Computed values

Q: What does one-shot HSE06 on r2SCAN+rVV10 orbitals and geometries give for a free-standing ZrO2 slab (parent phase: monoclinic P21/c, orientation: (-111), cation layers: 6) (1 substitutional Sr (Zr site, second cation layer) and 1 V_O per 44 Å² supercell, clean slab) (remark: not checked against measurements)?
A: The solution energy relative to rock-salt SrO and monoclinic ZrO2 is 1.085 eV per Sr.

Q: What does LDA on r2SCAN+rVV10 geometries give for a free-standing (101) slab of tetragonal (P42/nmc) Hf0.5Zr0.5O2 with 6 cation layers (indexed on a 3.6 × 3.6 × 5.2 Å cell, Hf and Zr in alternate planes, bare, doped with 1 Sr for Hf and 1 O vacancy per 45 Å² cell, dopants in the second cation layer) (remark: not checked against measurements; the doped film is only metastable)?
A: The solution energy relative to rock-salt SrO and monoclinic HfO2 is -0.829 eV per Sr and the E_vac offset change vs. undoped film (dopant-side face − far face) is -0.87 eV.